Computed values

## Fe2Pd3Pt3 [Fmmm]
PBEsol results
remark: not the ground state
energy of mixing from FePd3 and FePt3 in the Pm-3m structure: -11.40 meV/atom
highest zone-centre vibration of the computed cell: 250.8 cm⁻¹